Computed values

CaMnAsH [P4/nmm] | r2SCAN, averaged at 300 K | average hole effective mass: 0.76 m_e
LiIn₂SbS₂ [I-4m2], gap: HSE06, wavelength: 589, thickness: 500 | an independent-particle absorption spectrum (r2SCAN, shifted to HSE06's gap) | calculated optical absorption edge minus bandgap: 0.04 eV | optical constant n at 589 nm: 2.80 | birefringence (λ = 589 nm): 0.286
K₄Li₃Be₃(BF₄)F₁₂ [Cc] | r2SCAN+rVV10 | heat of formation: -3.3 eV/atom
NaCa₃N [P6₃/mmc] | phonons alone in r2SCAN, at 300 K | mean free path of conduction electrons at 300 K with the r2SCAN meta-GGA: 19.3 nm
AgBeAlO3 [R3m], wavelength: 1064 | crystal optics for second-harmonic generation (r2SCAN's bands, shifted to HSE06's gap) | SHG walk-off angle (best PM direction, 1064 nm fundamental): 4.4 ° | birefringence (λ = 1064 nm): 0.133 | shortest wavelength generated by phase-matched frequency doubling: 399 nm
RbAlSi₂O₆ [C222₁] | LDA | volumetric mass density: 2.94 g/cc
ErNb₄C₅ [R-3m] | PBEsol | shear modulus G: 194 GPa | Young's modulus of elasticity: 473 GPa
LaSnSbO6 [P312] | a calculation of effective masses (r2SCAN on HSE06's structure, without spin-orbit coupling) | average hole effective mass: 4.27 m_e | electron DOS mass: 0.47 m_e | lightest principal electron mass: 0.44 m_e | electron effective mass in the heaviest direction: 0.55 m_e | splitting between the lowest and next conduction bands at the conduction band minimum: 1.49 eV | density of states effective mass of holes m_dh: 14.11 m_e
1T-titanium diselenide | optB86b-vdW | heat of formation: -1.2 eV/atom
K₂ZnGeS₄ [P4₂/nnm] | an independent-particle absorption spectrum (r2SCAN+rVV10, shifted to HSE06's gap) | birefringence (λ = 589 nm): 0.004 | optical constant n at 589 nm: 2.24 | calculated optical absorption edge minus bandgap: 0.58 eV
zirconia [Pca2₁] | r2SCAN | static dielectric constant: 26; vs lab value: ZrO2 (phase not stated): static permittivity = 25 (approximate value)
tantalum digermanide [P6₂22] | r2SCAN | heat of formation: -0.2 eV/atom